Simulation summary

methylated amorphous SiO$_2$ with 2.8 Si-CH$_3$/nm² and 1.4 OH/nm² (model of SiOCH), reaction benzaldehyde → C7H6O(CH3)* (in which the surface's Si-C bond parts, with what it took from the surface in brackets), cell footprint 1.45 nm² / rev-vdW-DF2//r²SCAN+rVV10 (remark: r2SCAN+rVV10 missed its lab check on barriers; one patch of a glass that a learned potential made; the slab may have a lower form) / E$_{TS}$ − E(separated reactants) 2.06 eV
bare W(110) slab, reaction C4H9* + NH3 → C4H10 + NH2* at a full inhibitor layer of butanethiol (bound by BuSH → C4H9* + S* + ½ H2; 2.7 per nm²), cell footprint 1.48 nm² / r²SCAN+rVV10 (remark: this method missed its lab check on layers' densities and losses) / E$_{TS}$ − E(separated reactants) 0.73 eV / final-state energy with products adsorbed, relative to reactants at infinite separation -1.14 eV / reaction energy between isolated reactants and isolated products -0.63 eV / energy cost of desorbing the volatile by-product 0.51 eV
bare Ru(0001), reaction Ru(EtCp)2 → C14H17Ru* + H* (by C-H scission; Ru(EtCp)2 = bis(ethylcyclopentadienyl)ruthenium) at a full inhibitor layer of acetylacetone (enol) (bound by Hacac → C5H7O2* + ½ H2; 2.5 per nm²), less one molecule per cell,, 1.57 nm² cell / r²SCAN+rVV10 (remark: not checked against measurements) / E$_{TS}$ − E(separated reactants) -0.38 eV / activation energy E$_a$ referenced to the adsorbed state 0.74 eV / ΔE$_{TS}$, inhibited minus uninhibited surface, each at its best site 1.91 eV / final-state energy with products adsorbed, relative to reactants at infinite separation -1.13 eV
amorphous Al2O3 with 7.2 OH per nm², reaction [C6H4N3]* + MoO2Cl2 → Cl* + [C6H4N3]MoO2Cl at a full inhibitor layer of benzotriazole (bound by benzotriazole + OH* → C6H4N3* + H2O; 3.6 per nm²), 1.11 nm² cell / ωB97M-V//r²SCAN+rVV10 (remark: not checked against measurements; from a constrained structure, not a true saddle; one patch of a glass that a learned potential made; the slab has a lower form; the top may be a constrained point on the way into the layer) / E$_{TS}$ − E(separated reactants) 1.25 eV / activation energy E$_a$ referenced to the adsorbed state 1.80 eV